DFT results

- CHCC(O)CHCCC* dissociation into CHCC(O)CHC* and C2* on Ir(211): RPBE//rev-vdW-DF2 barrier height from the adsorbed reactant to the transition state 1.59 eV
- Co substituting for Si at the coincidence interface of B20 CoSi(001) with TiN(001), one antisite atom per 0.77 nm², matched at 4:9 surface cells, rotated by 0°, TiN strained by -2.4% and -2.4%: RPBE (remark: the same calculation in r2SCAN missed its lab check; an idealized interface, with no sites tried inside the TiN; the interface was relaxed in a higher electronic state; the host has moments that may be an artifact) Rice–Wang strengthening energy per antisite atom on the CoSi fracture surface (positive if strengthening, negative if embrittling) 0.76 eV
- OH-terminated α-cristobalite SiO₂(101) bearing 4.9 single Si–OH groups per square nanometer, N atom (in a molecule with no bond to the surface; bonded to H and 2 Si; accepting an H bond from O) of intact adsorbed SiMe3(NHSiMe3), coverage 0.61 × 10¹⁴ cm⁻²: r²SCAN on r²SCAN+rVV10 geometries N Bader charge (ground state) -1.93 e, final-state Bader charge of N, including the core-hole charge -1.54 e, number of electrons gained by the adsorbate on core-hole formation from Bader analysis, which overestimates the charge transfer 0.09
- NH₂/Si₀.₅Ge₀.₅(100) with OH bonded to the dimer Si and H bonded to the dimer Ge, alternating from side to side along the row, molecular adsorption, coverage 0.82 nm⁻²: r²SCAN+rVV10 (remark: one random arrangement of the alloy; at best metastable, as a reacted form is lower in r2SCAN+rVV10; a bond of the surface opens) shortest N(adsorbate)-Si(surface) bond length 1.72 Å, largest N-H bond length change upon adsorption -0.015 Å